{"formula": "TaV3WRu", "sg": "Imm2", "xc": "r2SCAN+SOC", "theoretical band-gap energy [eV]": 0.00}